| Compound | Space group | System | Method | Remark | Result |
|---|---|---|---|---|---|
| BaSnHf2O6 | Pmm2 | - | GGA-PBE | - | volume per atom 14.8 Å³/atom |
| SrPd2As2 | P4/mmm | - | GGA-PBE | - | density of states N(E) averaged over approximately EF ± 0.4 eV 0.426 states/eV per atom |
| In2Ga2SSe3 | P3m1 | neutral Se-site vacancy (VSe) (site 2 of 3), 32-atom cell | HSE06@PBE | - | computed largest eigenvalue gap in the neighborhood of the Fermi level 0.710 eV; computed HOMO-LUMO gap 0.710 eV |
| MoSTe | R3m | - | r²SCAN | doubtful: it includes the strain energy of another functional's geometry | E_form -0.59 eV atom⁻¹ |